DFT results

Compound & Symmetry & System & Functional & Remark & Result \\
\hline
reaction of SnCl₄ with H₂O₂ to form Sn(OOH)Cl₃ and HCl in the gas phase & - & - & PBE0-D3(BJ)//ωB97X-D3(BJ) & - & ΔH_rxn at 298 K 61.7 kJ/mol \\
amorphous In-Ga-Zn oxide (In:Ga:Zn = 3:2:1) & - & Zn atom (neighbours O at 1.97, 2.01, 2.06, 2.10 and 2.16 Å; nearest metal Ga at 3.01 Å), defect-free, quenched sample 6 & r2SCAN ΔSCF & not checked against measurements; a learned potential made the glass & XPS chemical shift ΔE_b of the Zn 2p level relative to its mean in the defect-free film -0.11 eV \\
cubic gallium arsenide & - & Ga-N pair (GaAs–NAs), charge +1, spin 1/2, about C1 symmetry, nucleus: N with 4 Ga at 2.03 to 2.07 Å, part of the defect, 3.99 Å from the atom with the most spin & PBEsol on HSE06 geometries & - & ¹⁴N isotropic hyperfine coupling constant -0.23 MHz; axial part b of the ¹⁴N hyperfine interaction (A∥ = a_iso + 2b) 0.35 MHz; C_Q(¹⁴N) -0.22 MHz; site spin magnetisation (Voronoi-cell integration) 0.004 electrons \\
wet-etch step cleaving the Ge-H bond of Ge(SiH₃)₃-H (SiGe cluster model) with OH⁻ and N(CH₃)₄⁺ in water & - & associative route in 1 M pre-associated etchant with 3 extra explicit solvent waters, an alternative to the lowest-lying route located & LC-ωPBE-D3(BJ)/SMD//B3LYP-D4 & this method missed its lab check; rough, as a constrained structure stands in for a saddle; ωB97M-V's barriers for Ge and SiGe are far above those from measured etch rates & maximum Gibbs energy rise from the reactants or any minimum to a later transition state at 25 °C 129.3 kJ/mol \\
hydroxyl-covered monoclinic ZrO₂(1̄11) with a bridging OH density of 4.5 × 10¹⁴ cm⁻² & - & N atom (bonded to 2 C and Hf, and to Zr of the surface; one of 2 alike) of intact adsorbed HfCp(NMe2)3, surface coverage 0.75 nm⁻² & PBEsol ΔSCF on r2SCAN+rVV10 geometries & its lab check passed, but had no case like this; partly dissociated, with a bond stretched by over 18%; at best metastable, as a reacted form is lower; a bond of the surface opens & N 1s binding energy (referenced to the vacuum level of the adsorbate-free surface, calibrated to one measured line) 402.69 eV \\
amorphous In-Ga oxide (In:Ga = 3:1) & - & In atom (bonded to 6 O; 3.90 Å from the defect) at an O vacancy (charge 0; the missing O was bonded to 4 In; nearest metals In at 1.7 Å, In at 2.2 Å, In at 2.4 Å, In at 2.8 Å and In at 3.3 Å) & LAK on r2SCAN geometries & such values missed their lab check, which had only other elements; a learned potential made the glass; it may ionize in a larger cell & ¹¹⁵In C_Q -185 MHz \\
monoclinic hafnium oxide & P2₁/c & Ti-H pair (Ti_Hf–Hᵢ), net magnetization 1 μB (q = -2), 2 μB (q = -3) & r2SCAN + one-dimensional multiphonon theory with HSE06 coupling & the pair isn't bound at some charges; one charge would lose its carrier to a band; such values missed their lab check badly, and real capture can be far faster & electron capture cross section by direct multiphonon emission at room temperature for the defect in charge state -2 3.7e-22 cm² \\
bare GaN(10-10) & - & surface N atom (bonded to 3 Ga, and to Ga of the adsorbate; level with the adsorbate-free surface's top heavy atom; one of 2 alike) beside reacted GaMe3 (split into CH3Ga (on Ga and N) and 2 × CH3 (on Ga)), coverage 1.01 per nm² & PBEsol ΔSCF on r2SCAN+rVV10 geometries & its lab check passed, but had no case like this; other products may be lower & N 1s binding energy (referenced to the vacuum level of the adsorbate-free surface, calibrated to one measured line) 402.01 eV; XPS chemical shift of N 1s from the substrate component -0.07 eV \\
H interstitial near the amorphous La₂O₃/amorphous SiO₂ interface & - & distance to interface 1 = 3.1 Å, in a-La₂O₃, local coordination 1 La + 1 O at q = +1, 3 La at q = -1 & TASK & one site in one model; a metastable level in HSE06; the H stays a proton, with its electrons on the stack's own atoms; the same calculation in HSE06 missed its lab check & E(+1/0) − E_V, with E_V of amorphous La₂O₃ 3.83 eV; E(0/-1) − E_V, with E_V of amorphous La₂O₃ 1.58 eV \\
atomic H adsorbed on Al-terminated θ-CuAl2(001) precovered with 16.4 H per nm² & - & supercell area of 1.83 nm² & rev-vdW-DF2 & the surface itself rearranges; may include a further rebuilding of the surface & net Bader charge of the adsorbate -0.55 e; change in work function due to adsorption -0.28 eV; highest harmonic vibrational frequency of the adsorbate 1522 cm^-1 \\
amorphous InGaZnO_x (In/Ga/Zn molar ratio 1/1/4) & - & Zn atom (bonded to 4 O; 3.12 Å from the defect) at interstitial H (charge +1; as a hydroxyl; nearest metals Zn at 2.3 Å, Ga at 2.6 Å, Ga at 2.7 Å, In at 2.9 Å and Zn at 2.9 Å) & HSE06 on r2SCAN geometries & such values missed their lab check; a learned potential made the glass & C_Q (e²qQ/h) of ⁶⁷Zn -18.0 MHz \\
reaction Mo(cyclo[CCHCHCHCH])(Cp)* → Mo(Cp)* + cyclo[CCHCHCHCH]* on Si-terminated tetragonal MoSi2(112) & - & - & harmonic transition-state theory on rev-vdW-DF2 & this method missed its lab check on barriers; an adsorbate's ring lies on the surface, and has nearly left its metal & decadic logarithm of the forward rate coefficient in s⁻¹ at 200 °C 8.0; decadic logarithm of the forward rate coefficient in s⁻¹ at 300 °C 9.1; decadic logarithm of the forward rate coefficient in s⁻¹ at 400 °C 9.8 \\
clean Si(100)-p(2×2) surface with asymmetric dimers & - & Cl atom (bonded to Si of the surface) of reacted TaCl5 (split into Cl4Ta (on Si) and Cl (on Si)), surface coverage 0.85 nm⁻² & HSE06 ΔSCF on r2SCAN+rVV10 geometries & not checked against measurements; other products may be lower & ΔBE Cl 2p3/2 vs. gaseous TaCl₅ reference averaged over 5 Cl atoms bonded to Ta -2.07 eV \\
TiO₂ in the rutile structure with Ti partially replaced by B and Ta (1 and 1, respectively, in 16 formula units) & - & minimum-energy configuration among those tried, relaxed to σ = 0, SG P1, ideal rutile axes a ≤ b, one domain, 0 K, constant strain & DFT (LDA) & the same calculation in r2SCAN+rVV10 missed its lab check; the rutile cell can't hold a distortion that may lower it; the cell is polar, so this may be a frozen ferroelectric's response; undoped rutile TiO2 comes out much too soft & lowest eigenvalue of ε(0) 111; intermediate principal static relative permittivity 117; largest principal static dielectric constant 158 \\
beta-gallium oxide & - & C-vacancy pair (CO–VO), on O bonded to 3 Ga at 1.91 Å on average and O bonded to 4 Ga at 2.01 Å on average, magnetization 1 μB per cell at charge +1 and 0 μB per cell at charge 0, not the lowest-energy form at charge 0 & HSE06 + one-dimensional multiphonon theory & one charge is never the lowest (negative U); other routes probably dominate; such values missed their lab check badly, and real capture can be far faster & electron capture cross section by direct multiphonon emission at room temperature for the defect in charge state +1 1.1e-16 cm²; electron capture cross section by direct multiphonon emission at 150 K for the defect in charge state +1 3.4e-17 cm²; electron capture cross section by direct multiphonon emission at 450 K for the defect in charge state +1 1.9e-16 cm²; direct multiphonon rate coefficient for electron capture at room temperature into the defect with initial charge q = +1 2.5e-09 cm³/s; local Arrhenius activation energy of the electron-capture cross-section σ_n at about 300 K, trap charge +1 before capture 0.04 eV \\
corundum (alumina) & - & Ga-Mg pair (GaAl–MgAl), charge +1, spin 1, about C1 symmetry, nucleus: O with 4 Al at 1.87 to 2.01 Å, 2.5 Å from the atom with the most spin & r2SCAN on HSE06 geometries & - & oxygen-17 quadrupole coupling constant (QCC) -1.00 MHz; site spin magnetisation (Voronoi-cell integration) 0.138 electrons \\
shorted capacitor of polar (Pca21) Hf0.5Zr0.5O2 (001) on Ti-ended TiN(111) and under Al(111) & - & 8 cation planes thick, ordered alloy, rock-salt TiN and fcc Al strained to fit the film, abrupt single-domain model, polarization counted from cubic fluorite & r2SCAN+rVV10 & not checked against measurements; the top electrode is strained by up to 6.9%; an electrode reconstructed; such voltages were far off in lab checks, mostly with the wrong sign & built-in potential at zero displacement field (top minus bottom electron barrier) 0.83 V \\
SiO₂ with an underlying Si₃N₄ layer & - & Si atom (bonded to 3 N at 1.79 to 2.07 Å; 3.5 Å from the defect's centre; 6.2 Å into the amorphous Si3N4 from the other interface) at an N vacancy (charge -3; 4.6 Å into the amorphous Si3N4 from the interface) in a stack & PBEsol ΔSCF on HSE06 geometries & atoms' shifts narrowly missed their lab check; one small model of the interface; atoms move off their sites; the frozen core made Si's shifts 12% too large in test molecules; not converged with the cell's size & Si 2p core-level shift relative to the same atom in the defect-free structure -3.00 eV; initial-state component of the Si 2p CLS vs. the same atom in the defect-free cell -2.78 eV \\
4H-silicon carbide & P6₃mc & Cl-Mg pair (ClC–MgSi), 4H polytype, charge 0, spin 1/2, on the hexagonal site of C and the quasi-cubic site of Si, about C1 symmetry, nucleus: Cl with 3 Si at 2.21 to 2.47 Å and 1 Mg at 2.32 Å, part of the defect, 2.47 Å from the atom with the most spin & hybrid DFT (HSE06) & the isotropic part lacks core polarization; in a test radical the isotropic part was over 25% off the all-electron value & a_iso(³⁵Cl) 50.8 MHz; b(³⁵Cl) (with A∥ = a + 2b) 1.60 MHz \\
alpha-quartz silica & P3₂21 & Zr-H pair (Zr_Si–Hᵢ), M_tot = 1 μ_B at q = 0, M_tot = 0 μ_B at q = -1, metastable state at q = 0 & DD-r2SCAN + one-dimensional multiphonon theory with HSE06 coupling & one charge is never the lowest (negative U); one vibration describes it poorly; depends on where the coupling is taken; such values missed their lab check badly, and real capture can be far faster & electron capture cross section by direct multiphonon emission at room temperature for the defect in charge state 0 1e-17 cm² \\
reaction 19/13 ZrAl3(s) + ZrCpCl3(g) → 11/13 Al4C3(s) + 32/13 ZrC(s) + 1/2 [AlCl3]2(g) + 5/2 H2(g) & - & - & rev-vdW-DF2 & this method missed its lab check, putting depositions too far uphill & ΔE_elec of reaction -1.94 eV; ΔG at 200 °C with each gas at 1 bar -3.41 eV; ΔG at 300 °C with each gas at 1 bar -3.58 eV; ΔG at 400 °C with each gas at 1 bar -3.75 eV \\
amorphous In-Ga-Zn oxide (In:Ga:Zn = 4:1:1) & - & O atom (bonded to 4 In; 3.78 Å from the defect) at interstitial H (charge -1; as H on metal; nearest metals Zn at 1.7 Å, In at 1.9 Å, In at 3.1 Å, Zn at 3.2 Å and In at 3.2 Å) & DFT (r2SCAN) & not checked against measurements; a learned potential made the glass; usually not the lowest form at this charge; without the cell's charged background, about 0.2 eV higher per unit of positive charge; with the core hole its sign may differ & initial-state contribution to the O 1s binding energy shift from the average over O atoms in the defect-free film -0.04 eV; initial-state oxygen 1s core-electron binding energy minus that of the same atom without the defect 0.08 eV \\
the transition state of the gas-phase protolysis W(CH3)5F + HF → W(CH3)4F2 + CH4 & - & singlet path & ωB97X-D3(BJ) & - & imaginary-mode wavenumber (magnitude) 794 cm^-1; overall charge on the first reactant's atoms by Hirshfeld (stockholder) partitioning 0.04 e \\
dissociation of aqueous [Pt(C₆H₅N₃)(H₂O)₃]²⁺ into [Pt(C₆H₅N₃)(OH)(H₂O)₂]⁺ and H⁺ & - & ligand, in any protonation state: benzotriazole & ωB97M-V/SMD//B3LYP-D4 with 12 explicit outer waters & this method missed its lab check; the method's mean absolute error on like measurements is 1.6 log units & pK_a at 25 °C 5.1; standard Gibbs free energy of reaction at 25 °C 29.4 kJ/mol \\
2H-MoSe2 (P63/mmc) with P on 1.56% of the Se sites (5.0×10²⁰ cm⁻³) & - & bulk layered crystal, periodic array of neutral dopants, at the undoped r2SCAN+rVV10 lattice, no spin-orbit coupling & r2SCAN on r2SCAN+rVV10 geometries & not checked against measurements & dopant-induced shift ΔE of the lowest-lying sublevel of the minority-spin valence-band edge -0.496 eV; spectral weight of the lowest-energy component of the split valence band maximum in the minority-spin channel 9 %; energy shift on doping of the second-lowest component of the split valence band maximum in the minority-spin channel 0.091 eV; host VBM character of the second-lowest VBM-derived minority-spin level 90 % \\
m-HfO₂ in P21/c with Se replacing anions on 1.56% of anion sites & - & Hf₃₂O₆₃Se supercell, cell shape and volume relaxed to zero stress & r2SCAN+rVV10 & - & theoretical density 10.245 g/cm3; effective frequency of the polar lattice vibrations 336 cm^-1 \\
SiH(NMe2)3 adsorbed on fluorinated anatase TiO2(101), with 5.2 terminal F and 5.2 bridging F per nm² & - & molecular adsorption, coverage 0.86 nm⁻² & r2SCAN+rVV10 & the gap nearly closes, so it's sensitive to the cell and method; at best metastable, as a reacted form is lower in r2SCAN+rVV10 & shortest adsorbate-surface H(ads)···Ti(surf) contact (non-bonded) 3.34 Å; largest Si-N bond length change upon adsorption 0.028 Å; largest Si-H bond length change upon adsorption -0.019 Å \\
cubic Mo (molybdenum) & Im3̄m & pair of substitutional tungsten (replacing molybdenum) and interstitial carbon atoms, cell with 108 lattice sites, defect–defect distance 3.54 Å, 2 bridging host atoms, C 6-fold coordinated to Mo & DFT (r2SCAN) & - & d_min(C-Mo) 1.95 Å \\
amorphous oxide of Ga and Zn in the atomic ratio 5:1 & - & Ga atom (bonded to 5 O; 3.72 Å from the defect) at interstitial H (charge -1; as a hydroxyl; nearest metals Ga at 2.4 Å, Ga at 2.6 Å, Zn at 2.6 Å, Ga at 2.7 Å and Zn at 2.9 Å) & HSE06 on r2SCAN geometries & such values missed their lab check; a learned potential made the glass; metals trap two of the electrons; includes a lasting rearrangement of the glass & ⁷¹Ga quadrupole coupling constant (C_Q) 22.2 MHz \\
amorphous oxide of In and Zn in the atomic ratio 1:2 & - & In atom (bonded to 6 O; 3.29 Å from the defect) at an O vacancy with two H 4.3 Å away (charge 0; as two H on metals; the missing O was bonded to 4 In; the metals nearest to the vacant site are In at 2.2 Å, In at 2.7 Å, In at 2.7 Å, In at 2.9 Å and Zn at 3.0 Å) & HSE06 on r2SCAN geometries & such values missed their lab check, which had only other elements; a learned potential made the glass; includes a lasting rearrangement of the glass & ¹¹⁵In C_Q -234 MHz \\
short-circuited Al(111)/wurtzite Al₀.₆₇Sc₀.₃₃N(0001)/Al(111) capacitor & - & 8 cation planes thick, ordered alloy with zigzag chains of the rarer cation, fcc Al strained to fit the film, abrupt single-domain model, polarized from bottom to top, with one N vacancy in the layer of cation plane 2 from the bottom, one per 55 Å², neutral cell, planes counted from the interface that the polarization points away from & r2SCAN+rVV10 & not checked against measurements; an electrode reconstructed & band shift ΔE in cation layer 1 (defective minus pristine, Fermi levels aligned) -0.10 eV; band shift ΔE in cation layer 2 (defective minus pristine, Fermi levels aligned) -0.54 eV; band shift ΔE in cation layer 3 (defective minus pristine, Fermi levels aligned) -0.26 eV; band shift ΔE in cation layer 4 (defective minus pristine, Fermi levels aligned) -0.22 eV; band shift ΔE in cation layer 5 (defective minus pristine, Fermi levels aligned) -0.17 eV; band shift ΔE in cation layer 6 (defective minus pristine, Fermi levels aligned) -0.10 eV \\
H interstitial near the amorphous Al₂O₃/amorphous Si₃N₄ interface & - & d = 4.0 Å from interface 2 into the a-Si₃N₄, q = +1: bonded to 1 N, q = -1: bonded to 1 N, Fermi level at the valence-band maximum of amorphous Si₃N₄, relative to H₂ molecules & hybrid DFT (HSE06) & one site in one model; the H stays a proton, with its electrons on the stack's own atoms; not checked against measurements & formation energy for a defect charge of 0 2.09 eV; formation energy for a defect charge of -1 2.57 eV \\